r²SCAN predicts that Hg3AsO4 in No. 14 has an oxygen 2p occupation number per atom of 5.1 and a barycentre of the filled part of the O 2p band referenced to the valence band edge E_v of -3.29 eV. HSE predicts that CrTi(PO4)3 in No. 1 has a max abs(m) in Cr atomic spheres of 1.10 μB and a max abs(m) in O atomic spheres of 0.12 μB. r²SCAN predicts that Mg14CoSb in No. 187 has an electronic density of states N(E_F) with SO coupling of 0.40 per eV per atom. r²SCAN+rVV10 gives C3H10Cu2N14 in P-1 a copper 3d occupation number per atom of 9.3, a barycentre of the filled part of the Cu 3d band referenced to the valence band edge E_v of -2.42 eV, a carbon 2p occupation number per atom of 2.9, a barycentre of the filled part of the C 2p band referenced to the valence band edge E_v of -5.68 eV, a nitrogen 2p occupation number per atom of 3.3 and a barycentre of the filled part of the N 2p band referenced to the valence band edge E_v of -5.34 eV. HSE predicts that KBS4O14 in No. 9 has a computed E_g of 7.9 eV. r²SCAN gives CaCuAl2 in Cmcm a copper 3d occupation number per atom of 9.7, a DOS-weighted average of E − E_F over occupied Cu 3d states of -3.87 eV, an aluminum 3p occupation number per atom of 2.7 and a DOS-weighted average of E − E_F over occupied Al 3p states of -2.77 eV. r²SCAN predicts that EuSi2O2N2 in No. 1 has an avg. Bader charge (Eu) of 1.61 e, an avg. Bader charge (Si) of 3.23 e, an avg. Bader charge (O) of -1.62 e and an avg. Bader charge (N) of -2.42 e. r²SCAN predicts that AlHf3N2 in P63/mmc has a real part of the dielectric constant at a wavelength of 633 nm of -1.2 and a dielectric loss factor ε″ at 633 nm wavelength of 37.